Within HSE06, GaCdAsS (R3m) ((0001)-plane biaxial strain: +2%) is found to have a calculated band gap of 1.27 eV.
Within optB86b-vdW, Nb2HfSe5Te (Cm) is found to have a calculated band gap of 0.00 eV.
BaAg4La (F-43m) was studied in LAK, where its calculated band gap equals 0.00 eV.
Within HSE06, TaLuAs2 (P63/mmc) is found to have a calculated band gap of 0.00 eV.
Within HISS, CdNS3 (R-3) is found to have a calculated band gap of 0.00 eV.
BiSc3As4O16 (P2) was studied in GW (G0W0 from r2SCAN), where its calculated band gap equals 5.61 eV.
B19 AuTi martensite ((001)-plane biaxial strain: +0.5%) was studied in PBEsol+DMFT, where its calculated band gap equals 0.00 eV.
MgCa5SSe5 (Cm) was studied in r2SCANh, where its calculated band gap equals 3.27 eV.
Mo2Si3C5 (R3m) ((0001)-plane biaxial strain: +2%) was studied in HISS, where its calculated band gap equals 0.00 eV.
Within B1WC, AgLuFr2Br6 (Fm-3m) (uniaxial [110] strain of +0.75%) (remark: doubtful: the step to a band edge, which was taken from another method's bands, may not hold here) is found to have a calculated band gap of 4.00 eV.
AlScN2 (Pmm2) was studied in HSE06, where its calculated band gap equals 1.97 eV.
In2ZnSc (P4/mmm) was studied in rMS-RPBEl, where its calculated band gap equals 0.00 eV.